Simulation summary

CaCo2PAs in I4mm / MACE-MPA-0 (machine-learned potential) (remark: doubtful: it relaxed to a cell whose proportions differ from the given one's by over 8%) / formation energy: -0.74 eV/atom
lithium bismuth niobium oxide (Li2BiNbO6) in No. 146, under biaxial strain of -2% in the (10-10) plane / DFT (PBE) (remark: doubtful) / hole mass (harmonic mean over directions): 2.426 m_e